{"formula": "Br diffusion along the coincidence-site-lattice interface between Rh(111) and Al-terminated α-Al2O3(0001)", "case": "matched at 3:1 surface cells, rotated by 30°, Al2O3 strained by -2.2% and -2.2%", "xc": "r2SCAN", "remark": "this method missed its lab check; an idealized interface; the cell's two interfaces act on each other across the thin layer", "ΔE_seg (reference: most stable solute site in bulk Rh, negative = segregation favored) [eV]": -1.66}